First-principles data

| Compound | Space group | System | Theory | Remark | Result |
|---|---|---|---|---|---|
| CdMnBr4 | #166 | - | r2SCAN+rVV10 | - | largest spin moment on one atom 4.527 μB |
| ordered In0.75Al0.25As | #38 | - | MS-PBEl | - | energy of formation -0.30 eV/atom |
| LiFeAl2O6 (010) | #12 | t_film = 16.8 Å | GGA-PBEsol | not the ground state | surface energy 1.47 J/m2 |
| Cs2ZnSnSe4 | #121 | - | HSE06 | - | elastic constant C44 7.68 GPa; Poisson's ratio (Hill average) 0.267; longitudinal speed of sound in a polycrystal 2.636 km/s; transverse speed of sound in a polycrystal 1.487 km/s; elastic Debye temperature 153.2 K |